First-principles data

triclinic C$_{6}$H$_{9}$Br$_{2}$IN$_{2}$ (#2) was studied in r2SCAN+rVV10, where its average C Bader charge equals 0.26 e, its average H Bader charge equals 0.21 e, its average N Bader charge equals -1.32 e, its average I Bader charge equals 0.16 e and its average Br Bader charge equals -0.47 e.
Within r2SCAN, orthorhombic Cu$_{3}$TiTe$_{2}$Se$_{2}$ (#35) is found to have an average Cu Bader charge of 0.26 e, an average Ti Bader charge of 1.52 e, an average Te Bader charge of -0.41 e and an average Se Bader charge of -0.74 e.
Within r2SCAN, trigonal TiTa$_{3}$Ga$_{2}$C$_{2}$ (#156) is found to have an average Ti Bader charge of 1.51 e, an average Ta Bader charge of 1.33 e, an average Ga Bader charge of -0.73 e and an average C Bader charge of -2.01 e.
Pa(HPO3)2 (P-3m1) was studied in r2SCAN+rVV10, where its average Pa Bader charge equals 2.88 e, its average H Bader charge equals -0.57 e, its average P Bader charge equals 3.68 e and its average O Bader charge equals -1.52 e.
the samarium cobalt phosphide SmCo3P2 (Pmmn, no. 59) was studied in r2SCAN, where its average Sm Bader charge equals 1.54 e, its average Co Bader charge equals 0.03 e and its average P Bader charge equals -0.82 e.
Within r2SCAN+rVV10, monoclinic TlCd$_{2}$InCl$_{8}$ (#12) is found to have an average Tl Bader charge of 0.78 e, an average Cd Bader charge of 1.22 e, an average In Bader charge of 1.76 e and an average Cl Bader charge of -0.62 e.
Within r2SCAN, trigonal Zr$_{2}$Pd$_{3}$In (#164) is found to have an average Zr Bader charge of 1.69 e, an average Pd Bader charge of -1.19 e and an average In Bader charge of 0.18 e.
Within r2SCAN, cubic YScPdZn (#216) is found to have an average Y Bader charge of 1.60 e, an average Sc Bader charge of 1.51 e, an average Pd Bader charge of -1.94 e and an average Zn Bader charge of -1.17 e.
Within r2SCAN, tetragonal Ba$_{2}$PdGa$_{3}$Sn$_{4}$ (#115) is found to have an average Ba Bader charge of 1.27 e, an average Pd Bader charge of -0.79 e, an average Ga Bader charge of -0.24 e and an average Sn Bader charge of -0.26 e.
monoclinic C$_{8}$H$_{16}$Au$_{2}$N$_{8}$Zn (#12) was studied in r2SCAN+rVV10, where its average Zn Bader charge equals 1.29 e, its average Au Bader charge equals 0.29 e, its average C Bader charge equals 0.59 e, its average N Bader charge equals -1.27 e and its average H Bader charge equals 0.22 e.
Within r2SCAN+rVV10, monoclinic Ta$_{6}$TeSe$_{2}$ (#12) is found to have an average Ta Bader charge of 0.44 e, an average Te Bader charge of -0.69 e and an average Se Bader charge of -0.99 e.
Within r2SCAN, BiAuOTe (P4/nmm) is found to have an average Bi Bader charge of 1.65 e, an average Au Bader charge of -0.07 e, an average O Bader charge of -1.23 e and an average Te Bader charge of -0.34 e.
triclinic C$_{12}$H$_{8}$Br$_{2}$N$_{4}$Ni (#2) was studied in r2SCAN+rVV10, where its average Ni Bader charge equals 1.06 e, its average C Bader charge equals 0.36 e, its average N Bader charge equals -1.29 e, its average H Bader charge equals 0.12 e and its average Br Bader charge equals -0.57 e.
K2Pb3(CO3)3F2 (P63/mmc) was studied in r2SCAN+rVV10, where its average K Bader charge equals 0.89 e, its average Pb Bader charge equals 1.50 e, its average C Bader charge equals 2.33 e, its average O Bader charge equals -1.30 e and its average F Bader charge equals -0.80 e.
Within r2SCAN, orthorhombic Y$_{2}$Fe$_{3}$Ir$_{2}$B$_{4}$ (#69) is found to have an average Y Bader charge of 1.76 e, an average Fe Bader charge of 0.03 e, an average Ir Bader charge of -0.80 e and an average B Bader charge of -0.50 e.
Within r2SCAN, orthorhombic CaAu$_{3}$In$_{3}$ (#59) is found to have an average Ca Bader charge of 1.48 e, an average Au Bader charge of -1.01 e and an average In Bader charge of 0.51 e.
Within r2SCAN, Ca2Rh3In (R-3m) is found to have an average Ca Bader charge of 1.33 e, an average Rh Bader charge of -0.92 e and an average In Bader charge of 0.10 e.
K5AuO2At2 (Pbam) was studied in r2SCAN+rVV10, where its average K Bader charge equals 0.80 e, its average Au Bader charge equals 0.07 e, its average O Bader charge equals -1.25 e and its average At Bader charge equals -0.77 e.
monoclinic LaAgBr$_{4}$ (#12) was studied in r2SCAN+rVV10, where its average Ag Bader charge equals 0.51 e, its average La Bader charge equals 2.00 e and its average Br Bader charge equals -0.63 e.
Within r2SCAN, FeSi-type ruthenium monosilicide is found to have an average Ru Bader charge of -0.78 e and an average Si Bader charge of 0.78 e.
CrCl3·6H2O (R-3c) was studied in r2SCAN+U+rVV10, where its average Cr Bader charge equals 2.01 e, its average O Bader charge equals -1.25 e, its average H Bader charge equals 0.64 e and its average Cl Bader charge equals -0.72 e.
Within r2SCAN, orthorhombic Ca$_{3}$PtAg$_{2}$ (#65) is found to have an average Ca Bader charge of 1.35 e, an average Pt Bader charge of -1.82 e and an average Ag Bader charge of -1.11 e.
Within r2SCAN+rVV10, La4As2TeS (Imma) is found to have an average La Bader charge of 1.61 e, an average As Bader charge of -1.79 e, an average Te Bader charge of -1.37 e and an average S Bader charge of -1.49 e.
Within r2SCAN, rhombohedral Li$_{3}$Pu$_{3}$TaS$_{8}$ (#166) is found to have an average Li Bader charge of 0.91 e, an average Pu Bader charge of 1.76 e, an average Ta Bader charge of 2.12 e and an average S Bader charge of -1.27 e.
tetragonal BaCa$_{2}$MgCu (#123) was studied in r2SCAN, where its average Ba Bader charge equals 0.67 e, its average Ca Bader charge equals 1.11 e, its average Mg Bader charge equals 0.64 e and its average Cu Bader charge equals -3.27 e.
Within r2SCAN, monoclinic LaPt$_{2}$Si$_{2}$ (#14) is found to have an average La Bader charge of 1.64 e, an average Pt Bader charge of -1.55 e and an average Si Bader charge of 0.73 e.
CeAu4Si2 (Cmmm) was studied in r2SCAN, where its average Ce Bader charge equals 1.65 e, its average Au Bader charge equals -0.61 e and its average Si Bader charge equals 0.41 e.
C8H9CuF8N4Sb (P4/nmm) was studied in r2SCAN+rVV10, where its average Cu Bader charge equals 1.20 e, its average Sb Bader charge equals 3.39 e, its average C Bader charge equals 0.56 e, its average N Bader charge equals -1.30 e, its average H Bader charge equals 0.23 e and its average F Bader charge equals -0.75 e.
Within r2SCAN+U+rVV10, rhombohedral CdMn$_{3}$Cl$_{8}$ (#166) is found to have an average Cd Bader charge of 1.21 e, an average Mn Bader charge of 1.45 e and an average Cl Bader charge of -0.70 e.
Within r2SCAN+rVV10, Rb3CmBr6 (P21/c) is found to have an average Rb Bader charge of 0.85 e, an average QTAIM charge on Cm of 1.95 e and an average Br Bader charge of -0.75 e.
tetragonal MgHf$_{2}$ZrN (#123) was studied in r2SCAN, where its average Mg Bader charge equals 1.47 e, its average Hf Bader charge equals 0.15 e, its average Zr Bader charge equals 0.53 e and its average N Bader charge equals -2.29 e.
TiTa2C2 (C2/c) was studied in r2SCAN, where its average Ti Bader charge equals 1.53 e, its average Ta Bader charge equals 1.30 e and its average C Bader charge equals -2.07 e.